Computed values

Q: What does PBEsol give for ordered Sr0.5Ca2.5IrO6 [P1, no. 1] (remark: doubtful)?
A: The largest local spin magnetic moment μ_spin is 1.510 Bohr magnetons.

Task: estimate the rVV10 result for Pb substituting for Sn (site 2 of 2) in Sn3Ge2Se10 [P-3m1] (1 in 9).
Answer: lattice constant a 3.949 Å, lattice constant c 28.12 Å, ⟨dNN⟩ (dopant site, 6-fold coordination) 2.920 Å and ΔV_atom/V_atom -0.305 %

Measurements on undoped MgTiO3 (R-3) find a band gap of 3.7 eV (298 K).
Task: estimate the DD-RSH-CAM result for hydrogen substituting for oxygen in lithium niobate-type magnesium titanate (1 out of 24) (remark: doubtful).
Answer: calculated largest energy gap near the Fermi level 3.879 eV

Task: estimate the PBEsol result for Cu2ZnGeTe2Se2 [Fmm2].
Answer: formation enthalpy -0.22 eV/atom

Q: What does HSE06 give for the B2 CaPd(110) surface (9.8 Å thick) (remark: doubtful: it includes the strain energy of another functional's geometry)?
A: The specific surface energy is 0.71 J/m².

Task: estimate the HSE06 result for CaTi2WO8 [C2/m, no. 12].
Answer: calculated VBM–CBM gap 3.54 eV

Q: What does r2SCAN-L give for Lu3ScNb4Si4 [I4mm] (remark: doubtful: it includes the strain energy of another functional's geometry)?
A: The formation enthalpy is -0.63 eV/atom.

Task: estimate the AM05 result for As substituting for O (site 1 of 4) in Sr3Sn2O7 [Cmcm] (1 in 28).
Answer: total spin magnetic moment of the cell 1.002 Bohr magnetons and largest local spin magnetic moment μ_spin 0.345 Bohr magnetons

Task: estimate the LDA+U result for a neutral nickel-site vacancy (next to 4 N) in RbNiC2N2Br [I4/mmm, no. 139] (supercell size: 28 atoms) (remark: doubtful: the moment doesn't fit the electron count, so bands are partly filled on this k-mesh).
Answer: total spin magnetic moment of the cell 2.772 Bohr magnetons and largest local spin magnetic moment μ_spin 1.690 Bohr magnetons

Task: estimate the r2SCAN result for Fe3PdPt3Ni2 [Cm, no. 8].
Answer: magnetic moment per atom 1.39 μ_B/atom

Task: estimate the r2SCAN result for a neutral fluorine-site vacancy in KMnF2Cl2 [C2/m, no. 12] (24 atoms per supercell, pure elements as reference) (remark: not the ground state).
Answer: formation enthalpy 3.32 eV

Q: What does r2SCAN give for the ordered Mg0.5Hg0.25Zn0.25Te(11-20) surface [P3m1, no. 156] (4.5 Å thick)?
A: The average nearest-neighbor distance is 2.676 Å, the slab thickness d between the centres of the outermost atoms is 2.950 Å and the minimum interatomic distance is 2.573 Å.

Task: estimate the HSE12 result for the GaBiO4(010) surface [Cmmm, no. 65] (10.1 Å thick).
Answer: calculated VBM–CBM gap 1.70 eV

Task: estimate the SCAN+rVV10 result for the CsNaMgO2(110) surface [C2/c, no. 15] (10.0 Å thick) (remark: doubtful: it includes the strain energy of another functional's geometry).
Answer: specific surface energy 0.59 J/m²

Q: What does r2SCAN give for aluminum substituting for iridium (13-fold site) in Ir3Si [I4/mcm, no. 140] (1 out of 24)?
A: The DOS within ~0.4 eV of EF is 0.501 states/eV per atom.

Task: estimate the r2SCAN result for B substituting for N in TaMoN [P4/nmm] (1 in 8).
Answer: lattice constant a 3.095 Å, lattice constant c 7.811 Å, ⟨dNN⟩ (dopant site, 6-fold coordination) 2.204 Å and ΔV_atom/V_atom 1.101 %